Computed values

trigonal Bi2ZnMgCa [P3m1] | a calculation of effective masses (r²SCAN on HSE06+D3's structure, without spin-orbit coupling) | hole mass in the lightest direction: 0.24 mₑ | hole mass in the heaviest direction: 0.49 mₑ | density-of-states mass of the holes: 0.51 mₑ | holes' distance to the next band at their edge: 0.00 eV | holes' least distance to the next band, among the states near their edge: 0.00 eV
monoclinic CdHgSe2 [C2/c] | r²SCAN+rVV10 | hole mass in the lightest direction: 0.49 mₑ | hole mass in the heaviest direction: 2.55 mₑ | density-of-states mass of the holes: 1.96 mₑ | holes' distance to the next band at their edge: 0.17 eV | holes' least distance to the next band, among the states near their edge: 0.00 eV | distance from the holes' edge to the other spin's: 0.00 eV